Computed values

crystal & space group & case & measured & method & calculated bandgap energy [eV] \\
\hline
Mo$_2$Nb$_3$Ta & P$\bar{3}$m1 & - & - & GGA-PBE & 0.0 \\
1T-SnSe2 & P-3m1 & sheet, 1 layer & bulk SnSe2 (P-3m1): band gap = 1.0 eV & r²SCAN+rVV10 & 1.0 \\